{"formula": "α-quartz SiO2", "sg": "P3221", "case": "P on Si's site next to a vacancy of Si, charge 0, spin 1/2, about C1 symmetry, nucleus: O with 1 O at 1.33 Å, part of the defect and with the most spin", "xc": "HSE", "PAW-sphere p spin population of the atom [electrons]": 0.599}